DFT results

Formula; System; Functional; Remark; Mean energy of the second-lowest minority-spin Cu d level in the valence band (above the valence band edge) [eV]; Bottom of the second-lowest minority-spin Cu d level in the valence band (above the valence band edge) [eV]; Top of the second-lowest minority-spin Cu d level in the valence band (above the valence band edge) [eV]; Filling of the second-lowest minority-spin Cu d level in the valence band [%]; Share on Cu of the second-lowest minority-spin Cu d level in the valence band [%]
Cd-site-doped CdTe (F-43m) with 9.0×10²⁰ Cu atoms per cm³ (6.25% of that sublattice); periodic array of neutral dopants, at the undoped r2SCAN+rVV10 lattice, no spin-orbit coupling; TASK on r²SCAN geometries; not checked against measurements; -0.330; -0.530; -0.040; 88; 39